DFT results

Within HISS + transition-state theory with a kT/h prefactor, an unbroken Si-O bond near the HfO2/SiO2/Si0.75Ge0.25(001) interface (Si0.75Ge0.25 strained to Si) (0.5 Å into the amorphous SiO2 from interface 1, the upper (001) face of Si0.75Ge0.25 against SiO2, total charge 0, reaction: Si-O + HCl → Si-Cl + H-O) (remark: one path at one site in one model; an end point may not be fully relaxed; not checked against measurements) is found to have a lg(kf/s⁻¹), ZPE-corrected, at 125 °C of 3.1, a lg(kf/s⁻¹), ZPE-corrected, at 400 °C of 7.3, a log10 of the backward rate constant in s⁻¹, including ZPE correction, at 125 °C of 3.0 and a log10 of the backward rate constant in s⁻¹, including ZPE correction, at 400 °C of 7.3. a Si dangling bond (backed by two Si and one O) near the interface of SiO2 on Si(001) (1.2 Å into the Si from interface 1, total charge 0, reaction: Si-H + NH3 → Si-NH2 + H2) was studied in HISS + transition-state theory with a kT/h prefactor (remark: one path at one site in one model; not checked against measurements), where its lg(kf/s⁻¹), ZPE-corrected, at 125 °C equals 3.4, its lg(kf/s⁻¹), ZPE-corrected, at 400 °C equals 7.5, its log10 of the backward rate constant in s⁻¹, including ZPE correction, at 125 °C equals -0.1 and its log10 of the backward rate constant in s⁻¹, including ZPE correction, at 400 °C equals 5.5. Within HSE06 + transition-state theory with a kT/h prefactor, a Si dangling bond (backed by three Si, a centre of the Pb family) near the interface of SiO2 on Si0.75Ge0.25(110) strained to Si (0.7 Å into the Si0.75Ge0.25 from interface 2, total charge 0, reaction: Si• + HF → Si-F + H) (remark: one path at one site in one model; the released atom ends up bonded, not free; not checked against measurements) is found to have a lg(kf/s⁻¹), ZPE-corrected, at 125 °C of 2.8, a lg(kf/s⁻¹), ZPE-corrected, at 400 °C of 7.1, a log10 of the backward rate constant in s⁻¹, including ZPE correction, at 125 °C of -1.1 and a log10 of the backward rate constant in s⁻¹, including ZPE correction, at 400 °C of 4.8. Within HISS + transition-state theory with a kT/h prefactor, a Si dangling bond (backed by two Si and one Ge) near the interface of SiO2 on Si0.5Ge0.5(001) strained to Si (0.8 Å into the Si0.5Ge0.5 from interface 2, total charge +1, reaction: Si-H + H on an anion → bare Si + H2) (remark: one path at one site in one model; the H2 is bound to the site; the reactants have a lower arrangement; the same calculation in HSE06 missed its lab check) is found to have a lg(kf/s⁻¹), ZPE-corrected, at 125 °C of 10.1 and a lg(kf/s⁻¹), ZPE-corrected, at 400 °C of 11.5. the oxygen vacancy near the interface between nitrided SiO2 and the polar faces of 4H-SiC (2.1 Å into the amorphous SiO2 from interface 1, the Si face, (0001), of 4H-SiC against nitrided SiO2, total charge 0, reaction: Si-Si + HF → Si-F + H-Si) was studied in RPBE + transition-state theory with a kT/h prefactor (remark: one path at one site in one model; an end point may not be fully relaxed; not checked against measurements), where its lg(kf/s⁻¹), ZPE-corrected, at 125 °C equals 2.7, its lg(kf/s⁻¹), ZPE-corrected, at 400 °C equals 7.1, its log10 of the backward rate constant in s⁻¹, including ZPE correction, at 125 °C equals -22.1 and its log10 of the backward rate constant in s⁻¹, including ZPE correction, at 400 °C equals -7.5. Within HSE06 + transition-state theory with a kT/h prefactor, a host oxygen atom close to the HfO2/Si(001) interface (0.3 Å into the amorphous HfO2 from interface 1, the upper (001) face of Si against HfO2, total charge +1, reaction: H in a bond of the channel → H on the interface's O) (remark: one path at one site in one model; more than one step, with one saddle converged; not checked against measurements) is found to have a lg(kf/s⁻¹), ZPE-corrected, at 125 °C of -9.1, a lg(kf/s⁻¹), ZPE-corrected, at 400 °C of 0.1, a log10 of the backward rate constant in s⁻¹, including ZPE correction, at 125 °C of -0.2 and a log10 of the backward rate constant in s⁻¹, including ZPE correction, at 400 °C of 5.4.